{"formula": "TiNbAlC", "sg": "P63mc", "xc": "SCAN", "remark": "doubtful: it includes the strain energy of another functional's geometry", "relative energy E_rel (reference: P-3m1 ordering) [meV/atom]": -23.37}